First-principles data

Compound, Case, Theory, Remark, Shortest bond length Zr-N [Å], Longest bond length Zr-N [Å], Shortest bond length Zr-O (to the surface) [Å], Longest bond length Zr-O (to the surface) [Å], Height above the adsorbate-free surface's top heavy atom [Å]
"hydroxylated ZnO(10-10) surface of wurtzite with 3.0 terminal OH, 3.0 bridging OH and 3.0 H₂O molecules per nm²", "Zr atom (in C6H18N3Zr; bonded to 3 N, and to 2 O of the surface) of the adsorbed product of the step O-H* + Zr(NMe2)4 → O-Zr(NMe2)3* + HNMe2, coverage 0.75 per nm²", r2SCAN+rVV10, the product may have lower forms, 2.06, 2.09, 2.13, 2.23, 1.7